DFT results

Within PBEsol, the (101) surface of Nb4BSi (P4/mcc) (3.8 Å film) is found to have a work function of 3.85 eV.